First-principles data

Within HSE06 hybrid DFT, P substituting for Te in Nb3Te (Pm-3n) (1 in 8) is found to have a substitution energy E_sub of -0.9 eV.

Within r2SCAN+D3(BJ), a substitutional Se impurity at the S site (Se(S)) (site 2 of 8) in Hf4ZrS8Te2 (P3m1) (1/24 substitution) is found to have a substitution energy E_sub of 0.5 eV.

Within MACE-MPA-0 (machine-learned potential), a substitutional Sn impurity at the Si site (Sn(Si)) in Mn2Ni3Si (P6_3/mmc) (1/6 substitution) is found to have a substitution energy E_sub of 2.0 eV.

A substitutional P impurity at the S site (P(S)) in Cd3STe2 (Imm2) (1/5 substitution) was studied in SevenNet-0 (machine-learned potential), where its substitution energy E_sub equals 1.3 eV.

Within rVV10, P substituting for O (2-fold site) in CuSiO3 (Pmma) (1 in 18) (remark: not the ground state) is found to have a substitution energy E_sub of 5.1 eV.

Si substituting for Ge in HfCoGe (P4/nmm) (1 in 8) was studied in BEEF-vdW, where its substitution energy E_sub equals -0.6 eV.

A substitutional Ir impurity at the Pt site (Ir(Pt)) in TiTaPtAl3 (Amm2) (1/6 substitution) was studied in r2SCAN meta-GGA, where its substitution energy E_sub equals 0.6 eV.

A substitutional Mg impurity at the Ca site (Mg(Ca)) in Ca2LaAl9 (R-3m) (1/8 substitution) was studied in SevenNet-0 (machine-learned potential), where its substitution energy E_sub equals 1.0 eV.